First-principles data

C26H22Ag2F14O4S2 (P-1) was studied in r²SCAN+rVV10, where its mean electron mass equals 8.40 electron masses.
Sr3In2Cl8 (C2/m) was studied in r²SCAN+rVV10, where its mean electron mass equals 0.64 electron masses.
Within r²SCAN, KY(CN₂)₂ (#60) is found to have a mean electron mass of 1.60 electron masses.
NaSrYCl₆ (#163) was studied in r²SCAN+rVV10, where its mean electron mass equals 2.10 electron masses.
Cu₃TeS₃Br (#160) was studied in r²SCAN, where its mean electron mass equals 0.84 electron masses.
CrSnMoO₆ (#102) was studied in r²SCAN+U, where its mean electron mass equals 4.50 electron masses.
LiCa₂CeTe₄ (#10) was studied in r²SCAN+rVV10, where its mean electron mass equals 0.56 electron masses.
Ca₃Co₄O₉ (#1) was studied in r²SCAN+U, where its mean electron mass equals 29.00 electron masses.
Within r²SCAN, Li₇SbO₆ (#146) is found to have a mean electron mass of 0.69 electron masses.
Within r²SCAN, K₂Cu₃P₄O₁₂F₄ (#14) is found to have a mean electron mass of 7.90 electron masses.
Within r²SCAN, Cu₂C₃N₃H₃I₂ (#36) is found to have a mean electron mass of 3.60 electron masses.
K₃Cu₃P₂ (#166) was studied in r²SCAN, where its mean electron mass equals 0.45 electron masses.
CsBiFeCl₆ (#5) was studied in r²SCAN+U+rVV10, where its mean electron mass equals 25.00 electron masses.
Within r²SCAN+rVV10, KSmMgCl₆ (#163) is found to have a mean electron mass of 2.80 electron masses.
Within r²SCAN+rVV10, Fr₂Rh₃Se₄ (#69) is found to have a mean electron mass of 4.00 electron masses.
Within r²SCAN, Ba₃Hf₂TiO₉ (#164) is found to have a mean electron mass of 0.93 electron masses.